[r²SCAN] Mo2NiPt (Pmmn, orthorhombic): D(E_F) with spin-orbit interaction = 0.78 per eV per atom
[r²SCAN] SbSn2Zr8 (C2/m, monoclinic): D(E_F) with spin-orbit interaction = 0.90 per eV per atom
[r²SCAN] PSc3Te2 (C2/m, monoclinic): D(E_F) with spin-orbit interaction = 0.58 per eV per atom
[r²SCAN] AuGaV6 (Pm-3, cubic): D(E_F) with spin-orbit interaction = 1.13 per eV per atom
[r²SCAN] Au2EuSi2 (I4/mmm, tetragonal): D(E_F) with spin-orbit interaction = 0.58 per eV per atom
[r²SCAN] As2AuSn (C2/m, monoclinic): D(E_F) with spin-orbit interaction = 0.28 per eV per atom
[r²SCAN] HfNiPd2 (P4/mmm, tetragonal): D(E_F) with spin-orbit interaction = 0.13 per eV per atom
[r²SCAN] In2SnSr2 (C2/m, monoclinic): D(E_F) with spin-orbit interaction = 0.28 per eV per atom